According to r2SCAN, BaWPO6 (P312) has a density of states within about 0.2 eV of the Fermi level of 0.328 states/eV per atom, a shear modulus (Hill average) of 48.63 GPa, a Young's modulus (Hill average) of 128.5 GPa, an elastic constant C11 of 273.2 GPa, an elastic constant C12 of 144.6 GPa and an elastic constant C13 of 54.80 GPa.
According to vdW-DF3-opt1, Rb2KHg3Sb2 (No. 166) has a density of states within about 0.2 eV of the Fermi level of 0.873 states/eV per atom.
At the PBEsol+SOC level, UNiGa5 (No. 123) (remark: not the ground state; doubtful) shows a density of states within about 0.2 eV of the Fermi level of 1.108 states/eV per atom, a largest spin moment on one atom of 0.438 μB and a largest orbital moment on one atom, in size of 0.464 μB.
According to r²SCAN+rVV10, TaNi3 (Pmmn) has a density of states within about 0.2 eV of the Fermi level of 0.587 states/eV per atom.
At the r2SCAN level, NiCu6In (No. 187) shows a density of states within about 0.2 eV of the Fermi level of 0.405 states/eV per atom.
According to r2SCAN, W4GeC2As (P-6m2) has a density of states within about 0.2 eV of the Fermi level of 0.459 states/eV per atom.
At the r2SCAN level, Ca2Co2SiN (Immm) shows a density of states within about 0.2 eV of the Fermi level of 0.489 states/eV per atom.
According to MS1, V6RuCo (No. 200) (uniaxial [001] strain of +1%) has a density of states within about 0.2 eV of the Fermi level of 0.746 states/eV per atom.